We ran r2SCAN+rVV10 on C3H4BrCdN3S [P21/c] and found that its m*_DOS (electrons) is 2.5 m_e, its effective density of states in the conduction band at 300 K is 9.7e+19 per cm³, its gap to the next-higher conduction band is 0.13 eV, its hole eff. mass is 2.9 m_e, its density-of-states mass md* for holes is 5.4 m_e and its valence band effective density of states Nv at 300 K is 3.1e+20 per cm³.